Hg2CdS3 (space group Cc, No. 9) by r²SCAN+rVV10 and r²SCAN -> highest longitudinal piezoelectric constant e 0.70 C/m², maximum d33 over all directions 16.4 pC/N, highest piezoelectric d constant for shear deformation 28.4 pC/N, magnitude of the hydrostatic piezoelectric coefficient dh 0.1 pC/N, maximum longitudinal g coefficient 95.4 mV m/N, largest electromechanical coupling k_t² 3.4 %
BaSr3Sn2 (space group Pmc21, No. 26) by DFT (r2SCAN) -> highest longitudinal piezoelectric constant e 0.16 C/m², maximum d33 over all directions 5.2 pC/N, highest piezoelectric d constant for shear deformation 8.3 pC/N, magnitude of the hydrostatic piezoelectric coefficient dh 1.5 pC/N, maximum longitudinal g coefficient 22.1 mV m/N, largest electromechanical coupling k_t² 0.2 %
ScVCo2Sb2 (space group Pmn21, No. 31) by DFT (r2SCAN) -> highest longitudinal piezoelectric constant e 1.44 C/m², maximum d33 over all directions 9.9 pC/N, highest piezoelectric d constant for shear deformation 17.8 pC/N, magnitude of the hydrostatic piezoelectric coefficient dh 1.6 pC/N, maximum longitudinal g coefficient 34.3 mV m/N, largest electromechanical coupling k_t² 3.2 %
stillwellite-type SrBPO5 by DFT (r2SCAN) -> highest longitudinal piezoelectric constant e 0.21 C/m², maximum d33 over all directions 1.9 pC/N, highest piezoelectric d constant for shear deformation 4.0 pC/N, magnitude of the hydrostatic piezoelectric coefficient dh 0.0 pC/N, maximum longitudinal g coefficient 27.6 mV m/N, largest electromechanical coupling k_t² 0.4 %
AgMgAsO4 (space group I-4, No. 82) by DFT (r2SCAN) -> highest longitudinal piezoelectric constant e 0.25 C/m², maximum d33 over all directions 7.1 pC/N, highest piezoelectric d constant for shear deformation 15.9 pC/N, magnitude of the hydrostatic piezoelectric coefficient dh 0.0 pC/N, maximum longitudinal g coefficient 123 mV m/N, largest electromechanical coupling k_t² 1.3 %
Li2SnTeO6 (space group Pnn2, No. 34) by DFT (r2SCAN) -> highest longitudinal piezoelectric constant e 0.55 C/m², maximum d33 over all directions 3.5 pC/N, highest piezoelectric d constant for shear deformation 7.6 pC/N, magnitude of the hydrostatic piezoelectric coefficient dh 0.2 pC/N, maximum longitudinal g coefficient 29.0 mV m/N, largest electromechanical coupling k_t² 1.0 %
ZrTi2Pt4Sb4 (space group I-42m, No. 121) by DFT (r2SCAN) -> highest longitudinal piezoelectric constant e 0.23 C/m², maximum d33 over all directions 1.9 pC/N, highest piezoelectric d constant for shear deformation 3.7 pC/N, magnitude of the hydrostatic piezoelectric coefficient dh 0.0 pC/N, maximum longitudinal g coefficient 10.3 mV m/N, largest electromechanical coupling k_t² 0.1 %
InGaAsP (space group R3m, No. 160) by r²SCAN+rVV10 and r²SCAN -> highest longitudinal piezoelectric constant e 0.17 C/m², maximum d33 over all directions 1.8 pC/N, highest piezoelectric d constant for shear deformation 3.4 pC/N, magnitude of the hydrostatic piezoelectric coefficient dh 0.1 pC/N, maximum longitudinal g coefficient 14.5 mV m/N, largest electromechanical coupling k_t² 0.2 %
InAl3N4 (space group Cm, No. 8) by DFT (r2SCAN) -> highest longitudinal piezoelectric constant e 1.13 C/m², maximum d33 over all directions 4.4 pC/N, highest piezoelectric d constant for shear deformation 7.1 pC/N, magnitude of the hydrostatic piezoelectric coefficient dh 0.4 pC/N, maximum longitudinal g coefficient 47.5 mV m/N, largest electromechanical coupling k_t² 4.0 %
Gd4Al4O11 (space group Pm, No. 6) by r²SCAN and PBEsol -> highest longitudinal piezoelectric constant e 0.40 C/m², maximum d33 over all directions 1.5 pC/N, highest piezoelectric d constant for shear deformation 3.7 pC/N, magnitude of the hydrostatic piezoelectric coefficient dh 1.5 pC/N, maximum longitudinal g coefficient 6.6 mV m/N, largest electromechanical coupling k_t² 0.2 %
KLaGeS4 (space group P21, No. 4) by r²SCAN+rVV10 and r²SCAN -> highest longitudinal piezoelectric constant e 0.77 C/m², maximum d33 over all directions 15.6 pC/N, highest piezoelectric d constant for shear deformation 17.8 pC/N, magnitude of the hydrostatic piezoelectric coefficient dh 10.7 pC/N, maximum longitudinal g coefficient 120 mV m/N, largest electromechanical coupling k_t² 8.8 %
Li2SiF6 (space group P321, No. 150) by DFT (r2SCAN) -> highest longitudinal piezoelectric constant e 0.08 C/m², maximum d33 over all directions 1.1 pC/N, highest piezoelectric d constant for shear deformation 3.9 pC/N, magnitude of the hydrostatic piezoelectric coefficient dh 0.0 pC/N, maximum longitudinal g coefficient 20.8 mV m/N, largest electromechanical coupling k_t² 0.1 %
KBPO4F (space group Cc, No. 9) by DFT (r2SCAN) -> highest longitudinal piezoelectric constant e 0.16 C/m², maximum d33 over all directions 3.0 pC/N, highest piezoelectric d constant for shear deformation 3.9 pC/N, magnitude of the hydrostatic piezoelectric coefficient dh 3.3 pC/N, maximum longitudinal g coefficient 74.5 mV m/N, largest electromechanical coupling k_t² 1.3 %
AgGaGeSe4 (space group I-4) by r²SCAN+rVV10 and r²SCAN -> highest longitudinal piezoelectric constant e 0.17 C/m², maximum d33 over all directions 3.5 pC/N, highest piezoelectric d constant for shear deformation 7.9 pC/N, magnitude of the hydrostatic piezoelectric coefficient dh 0.0 pC/N, maximum longitudinal g coefficient 40.0 mV m/N, largest electromechanical coupling k_t² 0.5 %
CaSc2HfO6 (space group R3, No. 146) by DFT (r2SCAN) -> highest longitudinal piezoelectric constant e 0.79 C/m², maximum d33 over all directions 3.9 pC/N, highest piezoelectric d constant for shear deformation 5.0 pC/N, magnitude of the hydrostatic piezoelectric coefficient dh 2.9 pC/N, maximum longitudinal g coefficient 25.4 mV m/N, largest electromechanical coupling k_t² 1.8 %
BaGaAlO4 (space group C2, No. 5) by DFT (r2SCAN) -> highest longitudinal piezoelectric constant e 0.95 C/m², maximum d33 over all directions 10.2 pC/N, highest piezoelectric d constant for shear deformation 15.3 pC/N, magnitude of the hydrostatic piezoelectric coefficient dh 6.1 pC/N, maximum longitudinal g coefficient 113 mV m/N, largest electromechanical coupling k_t² 8.7 %
defect chalcopyrite ZnGa2Te4 by r²SCAN+rVV10 and r²SCAN -> highest longitudinal piezoelectric constant e 0.07 C/m², maximum d33 over all directions 1.2 pC/N, highest piezoelectric d constant for shear deformation 2.6 pC/N, magnitude of the hydrostatic piezoelectric coefficient dh 0.0 pC/N, maximum longitudinal g coefficient 11.8 mV m/N, largest electromechanical coupling k_t² 0.1 %
FeTaMoO6 (space group P42nm, No. 102) by r²SCAN+U and HSE06 -> highest longitudinal piezoelectric constant e 0.67 C/m², maximum d33 over all directions 5.0 pC/N, highest piezoelectric d constant for shear deformation 11.9 pC/N, magnitude of the hydrostatic piezoelectric coefficient dh 1.0 pC/N, maximum longitudinal g coefficient 16.2 mV m/N, largest electromechanical coupling k_t² 0.4 %
Sb5O6(PO4) (space group P212121, No. 19) by DFT (r2SCAN) -> highest longitudinal piezoelectric constant e 0.15 C/m², maximum d33 over all directions 4.4 pC/N, highest piezoelectric d constant for shear deformation 20.1 pC/N, magnitude of the hydrostatic piezoelectric coefficient dh 0.0 pC/N, maximum longitudinal g coefficient 24.5 mV m/N, largest electromechanical coupling k_t² 0.2 %
BeGeN2 (space group Pna21, No. 33) by DFT (r2SCAN) -> highest longitudinal piezoelectric constant e 0.28 C/m², maximum d33 over all directions 0.7 pC/N, highest piezoelectric d constant for shear deformation 1.0 pC/N, magnitude of the hydrostatic piezoelectric coefficient dh 0.1 pC/N, maximum longitudinal g coefficient 8.2 mV m/N, largest electromechanical coupling k_t² 0.2 %
Lu3Y13O24 (space group C2, No. 5) by DFT (r2SCAN) -> highest longitudinal piezoelectric constant e 0.04 C/m², maximum d33 over all directions 0.2 pC/N, highest piezoelectric d constant for shear deformation 0.5 pC/N, magnitude of the hydrostatic piezoelectric coefficient dh 0.1 pC/N, maximum longitudinal g coefficient 2.0 mV m/N, largest electromechanical coupling k_t² 0.0 %
BeZnSn2As4 (space group I-4) by DFT (r2SCAN) -> highest longitudinal piezoelectric constant e 0.09 C/m², maximum d33 over all directions 0.9 pC/N, highest piezoelectric d constant for shear deformation 1.6 pC/N, magnitude of the hydrostatic piezoelectric coefficient dh 0.0 pC/N, maximum longitudinal g coefficient 6.9 mV m/N, largest electromechanical coupling k_t² 0.0 %
Al5O3N3 (space group Pmm2) by DFT (r2SCAN) -> highest longitudinal piezoelectric constant e 0.69 C/m², maximum d33 over all directions 5.1 pC/N, highest piezoelectric d constant for shear deformation 10.8 pC/N, magnitude of the hydrostatic piezoelectric coefficient dh 1.0 pC/N, maximum longitudinal g coefficient 87.9 mV m/N, largest electromechanical coupling k_t² 3.9 %
CuGaTeSe (space group Cc, No. 9) by r²SCAN+rVV10 and r²SCAN -> highest longitudinal piezoelectric constant e 0.11 C/m², maximum d33 over all directions 1.2 pC/N, highest piezoelectric d constant for shear deformation 1.9 pC/N, magnitude of the hydrostatic piezoelectric coefficient dh 0.3 pC/N, maximum longitudinal g coefficient 10.7 mV m/N, largest electromechanical coupling k_t² 0.1 %